Calculated properties

In2Au3 [P-3m1], +1.6% biaxial strain in the (10-10) plane
functional: TM
density of states within about 0.2 eV of the Fermi level: 0.284 states/eV per atom

InCs3F4 [R3m]
functional: PBEsol
electron effective mass: 0.62 m_e